Crystal	Space group	Theory	Electron effective mass m* [m₀]
C4H7NO4	No. 15	r2SCAN+rVV10	3.30